First-principles data

compound & space group & case & method & mean nearest-neighbour distance [Å] & film thickness (nucleus to nucleus) [Å] & shortest interatomic distance d_min [Å] \\
\hline
MgPbSSe (11-20) surface & P-6m2 & 8.0 Å film & HSE06 & 2.638 & 6.680 & 2.508 \\